First-principles data

* Ag4Si4Y3 (Immm): r²SCAN volume per atom 20 Å^3/atom
* CuFeLa2O6 (P21/c): r2SCAN+U shear modulus G 79.0 GPa, Young's modulus (Y) 204 GPa, Poisson ratio (ν) 0.29, crystallographic density Dx 6.92 g/cm^3, modulus of hydrostatic compression 164 GPa, universal anisotropy index A^U 0.08
* CmSbS (P4/nmm): r²SCAN shortest Cm–S bond length 2.80 Å, Sb–Sb nearest-neighbor distance 2.91 Å
* La2MgNi3Sb4 (P-4m2): r²SCAN interband ε2 at 3 eV 12, interband ε2 at 5 eV 11